Simulation summary

HSE06 predicts that the (110) facet of As1 Mn1 Ru2 (Fm3̄m, No. 225) (8.4 Å slab) has a workfunction of 4.48 eV. r2SCAN predicts that the (110) facet of Al4 Cu1 (I4/mmm, No. 139) (4.0 Å slab) has a workfunction of 4.56 eV. mBEEF gives the (101̄0) facet of Al3 Au1 La3 Si2 (P6̄2m, No. 189) (6.2 Å slab) a workfunction of 2.57 eV. LDA gives a (001) film of Co2Pt (about 11 Å thick, with Fe for the outermost Co) a workfunction of 5.34 eV. BEEF-vdW predicts that the (112̄0) facet of Ir3 Sn2 Ti2 (R3m, No. 160) (6.6 Å slab) has a workfunction of 4.47 eV. vdW-DF2 predicts that the (100) facet of In1 Ni2 Np2 (P4/mbm, No. 127) (3.5 Å slab) (remark: not the ground state) has a workfunction of 3.25 eV. PBEsol predicts that a (010) film of LaRu2B2 (about 9 Å thick, with Y for the outermost La) has a workfunction of 4.30 eV. PBEsol gives the (110) facet of Ga1 Ir1 Rh1 Zn1 (F4̄3m, No. 216) (8.5 Å slab) a workfunction of 4.92 eV. r2SCAN+SOC gives the (101) facet of Cu1 Hf4 Rh1 (P4/mmm, No. 123) (12.2 Å slab) a workfunction of 3.20 eV. r2SCAN+D3(BJ) predicts that the (100) surface of CaSc2Zn9 (C2/m) (8.5 Å film) has a workfunction of 3.92 eV. BLYP predicts that the (001) surface of Nb4O5 (P42/nmc) (4.8 Å film) (remark: doubtful) has a workfunction of 3.47 eV. vdW-DF3-opt1 gives the (001) facet of Ag3 In1 La3 (P1̄, No. 2) (14.6 Å slab) a workfunction of 3.30 eV. r2SCAN gives the (101) surface of La3Zn2 (I4/mmm) (3.7 Å film) a workfunction of 2.75 eV. When Mn (I-43m) is measured, the work function is 4.08 eV (photoelectric). PBEsol gives the (111) facet of manganese (Pm3̄n, No. 223) (5.4 Å slab) (remark: doubtful) a workfunction of 3.84 eV. HSE06 predicts that the (101) facet of Nb1 Ta4 W5 (P4/mmm, No. 123) (9.4 Å slab) has a workfunction of 3.94 eV. LDA predicts that the (112̄0) facet of Ba1 Cu2 Ni1 (R3m, No. 160) (10.4 Å slab) has a workfunction of 2.92 eV. r2SCAN gives the (0001) facet of Eu1 Hg3 (P6₃/mmc, No. 194) (5.0 Å slab) (remark: not the ground state) a workfunction of 3.52 eV. LDA gives the (010) facet of Co1 Hf1 Si1 (Pnma, No. 62) (5.7 Å slab) a workfunction of 4.62 eV. PBEsol predicts that the (100) facet of Nb4 Pt1 (Fmmm, No. 69) (5.2 Å slab) has a workfunction of 3.98 eV. r2SCAN gives the (111) facet of L1₂-ordered Pd₃Ag (6.8 Å slab) a workfunction of 5.06 eV. LDA predicts that the (110) facet of Ir1 Pt1 Rh2 (P4/mmm, No. 123) (7.6 Å slab) has a workfunction of 5.48 eV. PBEsol predicts that the (112̄0) facet of Au2 In1 Sb1 (P6̄m2, No. 187) (6.5 Å slab) has a workfunction of 4.61 eV. BLYP predicts that the (100) facet of Ge1 Ni4 Si1 (Pmn2₁, No. 31) (7.5 Å slab) has a workfunction of 4.58 eV. HSE06 gives the (100) facet of Ba1 Ca1 Cu1 O3 (C2/m, No. 12) (18.6 Å slab) (remark: doubtful) a workfunction of 1.91 eV. HSE06 gives the (100) facet of Ag5 Sn1 (Cmmm, No. 65) (8.4 Å slab) a workfunction of 4.24 eV. r2SCAN+SOC predicts that the (100) facet of Ag1 La1 Pd1 Sn2 (P4/nmm, No. 129) (4.6 Å slab) has a workfunction of 4.17 eV. v2-sregTM gives the (100) surface of CaMgBi (I4/mmm) (6.8 Å film) a workfunction of 3.65 eV. MS0 predicts that the (100) facet of Al1 In2 Sb3 (Cmc2₁, No. 36) (8.9 Å slab) has a workfunction of 4.52 eV. r2SCAN+SOC gives the (112̄0) facet of Au1 Ga1 Zr1 (P6₃mc, No. 186) (6.5 Å slab) a workfunction of 4.58 eV. r2SCAN gives the (101̄0) facet of As1 Hf1 Mo1 (P6̄2m, No. 189) (18.3 Å slab) a workfunction of 3.96 eV. PBEsol gives the (110) facet of C1 Hf3 N4 Zr2 (I4mm, No. 107) (9.1 Å slab) a workfunction of 2.39 eV. PBEsol gives the (110) facet of Ba1 Co1 O5 Ru1 (C2/c, No. 15) (10.4 Å slab) (remark: doubtful) a workfunction of 3.84 eV.